compound; symmetry; case; theory; remark; γ_surf [J/m²]
PtRh4Ti5; P4/mmm; (101)-oriented surface, 11.4 Å thick film; HSE06 hybrid DFT; doubtful: it includes the strain energy of another functional's geometry; 2.10
CaNi4Sn6; I-42m; (100) surface, 10.1 Å film; SOGGA; doubtful: it includes the strain energy of another functional's geometry; 1.08